Calculated properties

Formula; Symmetry; Case; Method; Remark; Surface energy σ [J/m²]
triclinic PtNi7Si8; P-1, triclinic; (1-11) slab, spin polarization neglected; r2SCAN+rVV10; -; 1.99
ZrNbGe; Pnma; (210) surface; r2SCAN; -; 1.97
ximengite (BiPO4); -; (10-12) slab; r2SCAN+rVV10; perhaps lowered by a distortion; 0.77
tetragonal Ti2Si; I4/mcm, tetragonal; (332) slab; PBEsol; -; 2.48
orthorhombic Pa2MgO6; Immm, orthorhombic; (100) slab; r2SCAN; -; 1.00
MnPS3; C2/m; (001) surface; r2SCAN+rVV10; -; 0.14
monoclinic W4Sr7O19; C2/m, monoclinic; (100) slab; r2SCAN+rVV10; -; 0.89
tetragonal NiMo9Si6; I-42m, tetragonal; (101) slab, spin polarization neglected; r2SCAN; -; 2.34
monoclinic CuNd2Te4; P2_1, monoclinic; (100) slab; r2SCAN; -; 0.35
tetragonal Ir4Ni; I4/m, tetragonal; (101) slab; r2SCAN; -; 2.89
orthorhombic TiGe; Pnma, orthorhombic; (210) slab; r2SCAN; -; 1.13
hexagonal Ta2Hf3Ge3; P6_3/mcm, hexagonal; (11-22) slab; PBEsol; -; 2.18
triclinic Y2Ga3Al3B8O24; P1, triclinic; (001) slab; r2SCAN; -; 0.92
tetragonal InPr2Ge2; P4/mbm, tetragonal; (110) slab; r2SCAN; -; 0.91
tetragonal MoTa5; P4/mmm, tetragonal; (111) slab; LDA; -; 3.01
ThNi3B; Imma; (010) surface, no spin; r2SCAN+rVV10; -; 2.32